{"formula": "Pd monomer on Cu(111)", "xc": "GGA-PBEsol", "remark": "the same calculation in r2SCAN+rVV10 missed its lab check on metal adatoms", "E_b of the adatom relative to the free atom (negative = bound) [eV]": -3.473}
{"formula": "one adsorbed Ru atom on the bare (100) surface of ZrN", "xc": "r2SCAN+rVV10", "remark": "this method missed its lab check on metal adatoms; the program warned about an electronic state", "E_b of the adatom relative to the free atom (negative = bound) [eV]": -4.492}
{"formula": "one Cu atom adsorbed on two Pd monolayers grown pseudomorphically on W(110)", "xc": "GGA-PBEsol", "remark": "the same calculation in r2SCAN+rVV10 missed its lab check on metal adatoms; the added element's arrangement is assumed", "E_b of the adatom relative to the free atom (negative = bound) [eV]": -3.588}
{"formula": "single Cr atom adsorbed on the bare Ta-terminated θ-TaN(0001) surface", "xc": "RPBE", "remark": "the same calculation in r2SCAN+rVV10 missed its lab check on metal adatoms", "E_b of the adatom relative to the free atom (negative = bound) [eV]": -3.042}